formula  space group  system  functional  remark  result
gaseous methanethiol (MeSH)  -  C atom (bonded to 3 H and S), molecule in vacuo  all-electron r2SCAN ΔSCF on r2SCAN+rVV10 geometries  -  C 1s binding energy shift relative to C bonded to 4 H in gas-phase CH$_4$ 0.75 eV
bare TiN(100)  -  W atom (in C5O5W; bonded to 5 C, and to Ti of the surface) of the adsorbed product of the step W(CO)6 → W(CO)5* + CO*, coverage 0.86 per nm²  r2SCAN ΔSCF on r2SCAN+rVV10 geometries  its lab check passed, but had no case like this; the program warned about the relaxation's electronic state; its calibration, in a metal, may not carry over; the product may have lower forms; less sure for a transition metal in a compound  BE(W 4f7/2) relative to the Fermi edge with single-line experimental calibration 31.32 eV
monoclinic ZrO2  P21/c  Ti on Zr's site next to a vacancy of O, charge -1, spin 1/2, on the O site with 3 Zr at a mean 2.09 Å, about C1 symmetry, nucleus: O with 3 Zr at 2.12 to 2.20 Å and 1 Ti at 2.40 Å, 2.4 Å from the atom with the most spin  HSE06 hybrid DFT  -  ¹⁷O isotropic hyperfine coupling constant -6.39 MHz; anisotropic ¹⁷O hyperfine coupling constant b (A∥ = a + 2b) -0.64 MHz; ¹⁷O nuclear quadrupole coupling e²Qq/h -0.81 MHz; asymmetry of the EFG tensor 0.58; net unpaired spin inside the atomic Voronoi polyhedron 0.010 electrons; s contribution to the site's PAW-sphere spin magnetisation 0.001 electrons
Al(CH3CH(CH2)CH3)2(dmap) adsorbed on Al/Cu-terminated θ-CuAl2(101)  -  dmap: 1-dimethylamino-2-propoxide  optB88-vdW//rev-vdW-DF2  the same calculation in rev-vdW-DF2 missed its lab check on binding energies  harmonic Gibbs free energy of adsorption at 10 Pa and 200 °C -0.39 eV; harmonic Gibbs free energy of adsorption at 10 Pa and 300 °C -0.09 eV; harmonic Gibbs free energy of adsorption at 10 Pa and 400 °C 0.21 eV
amorphous SiO2 with one OH group to six Si (modelled as Si36O75H6)  -  reaction Si-OH + CH3OH → Si-OCH3 + H2O of one molecule with one Si-OH bond, at one 1.61 Å bond picked as typical, with the attacked Si bonded to 4 O, and the leaving O to 1 H and 1 Si at an angle of 122° to the bond  PBE0-D3(BJ) on r2SCAN+rVV10 geometries  barely checked against measurements; the glass is a bond-switching model; probably about 0.2 eV too low, to judge by coupled cluster on molecules; the highest of 2 saddles  ΔE‡ (relative to the separated gas molecule and glass) 1.16 eV; barrier height from the molecule's lowest-energy configuration adjacent to the bond 1.19 eV
TiSi$_2$  Cmcm  Co solute, Δμ$_i$ ≤ 0 and vacancy E$_f$ ≥ 0 as the only bounds on the rich limits, no limits from other compounds  RPBE on r2SCAN geometries  not checked against measurements  Q$_{int}$ (equilibrium, Ti-rich, from the most stable site) 4.06 eV; Q$_{int}$ (equilibrium, Si-rich, from the most stable site) 3.49 eV
amorphous In-Ga-O with In:Ga = 1:2  -  O atom (neighbours Ga at 1.83 Å (which has 4 O), Ga at 1.90 Å (3 O), In at 2.11 Å (5 O); 2.42 Å from the defect) at an O vacancy holding one H (charge +1; as H on metal; the missing O was bonded to 1 In and 2 Ga; nearest metals Ga at 1.7 Å, In at 2.2 Å, Ga at 2.4 Å, In at 3.2 Å and Ga at 3.6 Å)  r2SCAN ΔSCF  not checked against measurements; a learned potential made the glass; without the cell's charged background, about 0.2 eV higher per unit of positive charge  XPS chemical shift ΔE$_b$ of the O 1s level relative to its mean in the defect-free film 0.83 eV
alpha-cristobalite SiO$_2$ (101) surface, single silanol coverage 4.9 /nm²  -  reaction O-V(NMe2)3* → O-VH(NMe2)2* + MeN=CH2 (β-hydride elimination; following O-H* + V(NMe2)4 → O-V(NMe2)3* + HNMe2; the grafted V is bonded to one O of the surface), 1.63 nm² surface cell  transition-state theory on RPBE//r2SCAN+rVV10  not checked against measurements; the products lie above the transition state; the reference surface isn't in its lowest form  decadic logarithm of the kinetic constant in 1/s from the starting configuration of the reaction path at 100 °C -19.0; decadic logarithm of the kinetic constant in 1/s from the starting configuration of the reaction path at 200 °C -12.3; decadic logarithm of the kinetic constant in 1/s from the starting configuration of the reaction path at 300 °C -8.0; decadic logarithm of the kinetic constant in 1/s from the starting configuration of the reaction path at 400 °C -4.9
Ti(CH$_3$CH(CH$_3$)O)4(g) + HCl(g) → Ti(CH$_3$CH(CH$_3$)O)3Cl(g) + CH$_3$CH(CH$_3$)OH(g)  -  -  PW6B95-D3(BJ)//ωB97X-D3(BJ)  the same calculation in ωB97M-V missed its lab check on activation energies; the saddle lies below the separated products  activation enthalpy at 298 K relative to the separated reactants on the singlet surface -28.0 kJ/mol
amorphous In-Ga oxide (In:Ga = 3:1)  -  O atom (neighbours In at 2.09 Å (which has 5 O), In at 2.16 Å (6 O), In at 2.21 Å (5 O); 2.58 Å from the defect) at interstitial H (charge -1; as H on metal; nearest metals In at 1.7 Å, In at 2.0 Å, In at 3.0 Å, In at 3.3 Å and In at 3.4 Å)  HSE06 on r2SCAN geometries  such values missed their lab check; a learned potential made the glass; usually not the lowest form at this charge  ¹⁷O quadrupole coupling C_Q (eQV_zz/h) 4.68 MHz; asymmetry η$_Q$ of the quadrupole coupling tensor 0.43
fluorinated hexagonal (wurtzite) ZnO(10-10) with a surface F density of 11.9 nm⁻²  -  F atom (bonded to Mo; one of 3 alike) of intact adsorbed MoF6, at a coverage of 0.75/nm²  r2SCAN ΔSCF on r2SCAN+rVV10 geometries  not checked against measurements; the surface is metastable, as it has a lower form; partly dissociated, with a bond stretched by over 18%; at best metastable, as a reacted form is lower; a bond of the surface opens; less sure, as electrons probably drifted into a level that the hole pulls down  F 1s core-level shift (CLS) from the line of F bound to Mo in gas-phase MoF$_6$ -1.48 eV; final-state effect on the F 1s core-electron binding energy shift from F bonded to Mo in gaseous MoF$_6$ -1.25 eV
SiH$_2$CH$_3$ on nickel-terminated δ-Ni$_2$Si(100) (axes b < a < c) with a pre-existing chlorine coverage of 5.7 atoms per nm²  -  surface cell area 1.05 nm²  RPBE//rev-vdW-DF2  the same calculation in rev-vdW-DF2 missed its lab check on clean surfaces; the layer rearranges into a higher form than its reference, and a lower one may exist  reaction energy to form it from the gases CH$_4$, SiH$_4$ and H$_2$ -0.11 eV; ΔE$_{ads}$ relative to the clean surface (positive = weaker adsorption) 0.82 eV
gas-phase CrO$_2$Cl$_2$ + (CH$_3$)$_3$CNH$_2$ ⟶ CrO$_2$((CH$_3$)$_3$CNH)Cl + HCl  -  -  ωB97X-D3(BJ)  -  entropy change of the reaction at 298 K and 1 bar -25.7 J/(mol K); change in zero-point energy on reaction -11.4 kJ/mol
a-InGaZnO$_4$ model prepared by cooling at 3 K/ps  -  O atom (of a hydroxyl; neighbours Zn at 2.08 Å (which has 3 O), In at 2.15 Å (6 O), In at 2.43 Å (6 O); H at 0.968 Å; 0.97 Å from the defect) at interstitial H (charge -1; as a hydroxyl; nearest metals Zn at 2.5 Å, In at 2.6 Å, In at 2.7 Å, In at 2.7 Å and In at 2.7 Å)  r2SCAN ΔSCF  a learned potential made the glass; metals trap two of the electrons, and in HSE06 such forms are almost never as stable as charge +1; includes a lasting rearrangement of the glass; without the cell's charged background, about 0.2 eV higher per unit of positive charge  XPS chemical shift ΔE$_b$ of the O 1s level relative to its mean in the defect-free film 1.49 eV
interstitial hydrogen near the interfaces of SiO$_2$ with the two polar faces of 4H-SiC (model 3)  -  3.1 Å into the amorphous SiO2 from interface 1, the Si face, (0001), of 4H-SiC against SiO2, bonded to 1 O at charge +1, bonded to 1 Si at charge -1, Fermi level at the VBM of 4H-SiC, against H2 molecules  HSE06 hybrid DFT  one site in one model; not checked against measurements  defect formation energy in charge state -1 3.47 eV
SiH3 adsorbed on Si-terminated Mo3Si(110) precovered with 14.8 Si per nm²  -  1.35 nm² cell  rev-vdW-DF2  the surface itself rearranges; the layer has a lower arrangement that the search missed  minimum Si(ads)-Si(surf) bond distance 2.36 Å; d$_{max}$(Si-H) within the adsorbate 1.50 Å
diffusive transport of gallium along the Cu(111)/TiN(111) coincidence interface (TiN terminated by N)  -  4:3 supercell match, relative rotation 30°, with the strain (-2.4% and -2.4%) applied to TiN  DFT (PBEsol)  the same calculation in r2SCAN missed its lab check; an idealized interface  E$_a$ along [-101], with any defect formation energy included 1.12 eV; E$_a$ along [1-21], with any defect formation energy included 1.12 eV; activation energy in the easiest direction minus the bulk value -0.85 eV; segregation-corrected activation energy difference, Q$_{gb}$ + E$_{seg}$ − Q$_{bulk}$ (easiest direction) -0.85 eV
Si atom inserted into amorphous Ir$_{45}$Ta$_{55}$  -  geometry-optimized from the largest cavities, site average  RPBE on r2SCAN geometries  the same calculation in r2SCAN missed its lab check; a learned potential made the glass; single hops understate the barrier to diffusion  smallest single-jump activation barrier 1.18 eV
Ru$_2$Al$_3$  I4/mmm  unsupported 0.22-nm-thick nanosheet with (110) faces, made, 1-atomic-layer slab  RPBE on rescaled r2SCAN geometries  -  highest atom-resolved magnetic moment 0.99 μ_B; algebraically smallest magnetic moment on any atom (largest moment defined as positive) -0.99 μ_B; sum of local magnetic moments per 5-atom cell 0.00 μ_B
AlAs  F-43m  struck As lattice atom, 144-atom simulation box at 0 K, one trajectory at recoil energy 17.2 eV, 4 bonded Al neighbours, knock-on along [0.17 -1 0.01] at 48° to the direction towards one of them, Al atom 4.4 Å forward along the recoil axis and 1.6 Å off it  RPBE on r2SCAN geometries  not checked against measurements  excess potential energy ΔE$_{pot}$ over the pristine lattice at the trajectory's highest-energy snapshot 12.07 eV
silicon-rich hydrogenated amorphous silicon nitride (SiN:H) with 13% H (modelled as Si52N56H16)  -  reaction Si-Si + H2 → Si-H + H-Si of one molecule with one Si-Si bond, at one 2.26 Å bond picked for a low transition state, with the attacked Si bonded to 3 N and 1 Si, and the leaving Si to 3 N and 1 Si at angles of 96°, 109° and 122° to the bond  PBE0-D3(BJ) on r2SCAN+rVV10 geometries  the glass is a bond-switching model; a higher saddle may lie on the way  computed zone-centre energy gap of the cell at the reaction's saddle point 3.92 eV
cyclo[C(CCH)CCHCHCH] adsorbed on Rh (211) pre-dosed with 15.0 O per nm²  -  surface cell area 1.07 nm²  r2SCAN+rVV10//rev-vdW-DF2  the same calculation in rev-vdW-DF2 missed its lab check on clean surfaces; the surface itself rearranges; the search may have missed a lower arrangement of the layer; the slab's lower magnetic state isn't used  energy of formation from CH$_4$(g) and H$_2$(g) 12.21 eV; ΔE$_{ads}$ relative to the clean surface (positive = weaker adsorption) 5.16 eV
Mo adatom on a freestanding MoSi$_2$N$_4$ monolayer  -  -  dielectric-dependent range-separated hybrid r2SCAN  such values missed their lab check  trap level E$_t$ − E$_v$ (+/0) 1.33 eV; trap depth E$_c$ − E$_t$ (+/0) 1.52 eV; absolute (+1/0) transition level (vacuum level = 0) -4.70 eV
single cobalt adatom on a bare ZrN(100) surface  -  -  transition-state theory on r2SCAN+rVV10  this method missed its lab check on barriers; the program warned about an electronic state  adatom hop rate per path along the easy diffusion direction at 25 °C 4700 s⁻¹; adatom hop rate per path along the easy diffusion direction at 100 °C 310000 s⁻¹; adatom hop rate per path along the easy diffusion direction at 250 °C 3.7e+07 s⁻¹; adatom hop rate per path along the easy diffusion direction at 400 °C 5.3e+08 s⁻¹
Ru solute at the fcc Cu Σ7 (321)[-111] STGB  -  on Cu sites, solute coverage 1.05 atoms/nm²  DFT-LDA  the functionals differ on the solute's moment  ruthenium solute magnetic moment 0.00 μ_B
TaN  P-62m  W$_{Ta}$ center, most stable of the symmetry-inequivalent sites, chemical-potential limits from the pure elements or the onset of spontaneous vacancies, other compounds neglected  optB86b-vdW on r2SCAN geometries  not checked against measurements; may not be converged with the cell's size  dissolution energy of W from bulk W (Ta-rich) 1.83 eV; dissolution energy of W from bulk W (N-rich) -0.85 eV
reaction in water in which HF, acting with H$_3$PO$_4$, cleaves the Si–O bond of a Si(OSiH$_3$)$_2$(OH)-OH cluster used to model SiO$_2$  -  associative reaction path, 1 M etchant as a preformed complex, 3 added explicit waters  ωB97M-V/SMD//B3LYP-D4  this method missed its lab check; the change with temperature is unreliable  activation free energy at 80 °C (largest rise from the reactants or any earlier minimum) 72.6 kJ/mol; log10 k (Eyring, per bond, k in s⁻¹, 80 °C, 1 M preassociated etchant) 2.1; activation free energy at 160 °C (largest rise from the reactants or any earlier minimum) 91.6 kJ/mol; log10 k (Eyring, per bond, k in s⁻¹, 160 °C, 1 M preassociated etchant) 1.9
Re3 cluster adsorbed on clean TaC(100)  -  lowest-energy non-flat-lying structure  r2SCAN+rVV10  -  shortest intracluster Re–Re distance 2.41 Å; shortest bond length to surface C 2.11 Å; Σq_Bader over the cluster atoms -0.07 e; net spin magnetization of the cluster by Hirshfeld partitioning 1.6 μ_B; adhesion energy relative to the free cluster frozen in its supported geometry (positive = bound) 8.44 eV
romarchite (SnO)  -  K$_{Sn}$–H$_{i}$ center, charge 0, C1 but nearly Cs symmetry, local vibrational mode: the 3rd highest of 3, a bend or wag of H across its bond to O  PBEsol at r2SCAN's lattice  the structure may be metastable in r2SCAN  vibrational frequency in the harmonic approximation 769 cm-1
PbZrO$_3$  Pbam  S$_{O}$ center, 4f site, 2-fold Zr coordination, mean distance 2.05 Å  r2SCAN meta-GGA  -  QTAIM charge of the S atom with the defect in the +6 charge state 1.66 e; QTAIM charge of the S atom with the defect in the 0 charge state -1.19 e; QTAIM charge of the S atom with the defect in the -2 charge state -1.18 e
bare Ru(0001) surface  -  band of the antisymmetric Mo-F stretch of F bonded to Mo and Ru (the higher in wavenumber of 2 such; one mode per cell) at the reacting site after the step MoF6 → MoF5* + F*, cell area 1.0 nm²  r2SCAN+rVV10  the product may have lower forms  average length of the stretching bonds 2.002 Å; longitudinal Cartesian force constant between the bonded atoms 9.8 eV/Å²
organosilicate glass (SiCOH) with CH3/Si = 1/3 (Si$_{30}$C$_{10}$O$_{55}$H$_{30}$ model)  -  reaction Si-O + CH3OH → Si-OCH3 + H-O of one molecule with one Si-O bond, single typical site: bond length 1.62 Å, Si under attack with 4 O neighbors, departing O with 2 Si neighbors and a bond angle of 136°  r2SCAN+rVV10  barely checked against measurements; the glass is a bond-switching model; probably about 0.2 eV too low, to judge by coupled cluster on molecules; the highest of 2 saddles  ΔE‡ (relative to the separated gas molecule and glass) 1.47 eV; barrier height from the molecule's lowest-energy configuration adjacent to the bond 1.53 eV